Computed values

HISS predicts that Fe2CoPtNi2 (P4mm) (remark: doubtful: the cell isn't fully relaxed) has a calculated energy gap of 0.00 eV.
optB88-vdW gives SiGe7 (Pmm2) a calculated energy gap of 0.16 eV.